Computed values

Rh2NiAgAl4 (Amm2), at 10 GPa
functional: DFT (r2SCAN)
lattice constant a: 4.197 Å
lattice constant b: 5.797 Å
lattice constant c: 8.475 Å
density: 7.736 g/cm³
mean distance to the nearest neighbour: 2.511 Å
mean distance from the Ag site to its 14 nearest neighbours: 2.747 Å

trigonal MoNb3C2N2 (P3m1, no. 156)
functional: DFT-PBEsol
formation energy: -0.81 eV/atom

Ga4NPAs2 (P3m1)
functional: DFT (r2SCAN)
volume: 19.2 Å³/atom

monoclinic ZrTiSe2Te2 (C2/m, no. 12), with the lattice vectors of HfZrSe2Te2
functional: HSE06+D3(BJ)
density of states within about 0.2 eV of the Fermi level: 0.133 states/eV per atom